When Ag5Al6 in C2/m is calculated with EAM (force field), the K0 is 99 GPa.
We ran r²SCAN+SOC on a Cl-for-C substitution in Nb2CN in P63/mmc (substitution level 1/8) and found that its density of states N(E) averaged over approximately EF ± 0.4 eV is 0.393 states/eV per atom.